Calculated properties

| Crystal | Space group | System | Functional | Remark | Result |
|---|---|---|---|---|---|
| cubic NbC | Fm-3m | gold diffusion via vacancies, replacing niobium, with a niobium-site vacancy as its partner | PBEsol on r2SCAN geometries | not checked against measurements; the ideal crystal is unstable in this method; an upper bound; activation energies built on it missed their lab check | migration barrier in all three dimensions 3.69 eV |
| W2C | P-31m | Bi migration by the vacancy mechanism, on W's site, paired with a vacancy of W | DFT (r2SCAN) | not checked against measurements; activation energies built on it missed their lab check | migration barrier within the (001) plane 4.33 eV; upper-bound activation energy for migration in three dimensions 5.05 eV; highest saddle-point energy for solute jumps, relative to the most stable solute–vacancy pair 4.33 eV |
| diffusion of the interstitial B in bulk Al3Sc | - | - | DFT (PBEsol) | the same calculation in r2SCAN missed its lab check | migration energy 1.64 eV |
| cubic HfN | Fm-3m | iron diffusion via vacancies, replacing nitrogen, with a nitrogen-site vacancy as its partner | PBEsol on r2SCAN geometries | not checked against measurements; activation energies built on it missed their lab check | migration barrier in all three dimensions 2.71 eV; highest saddle-point energy for solute jumps, relative to the most stable solute–vacancy pair 2.33 eV |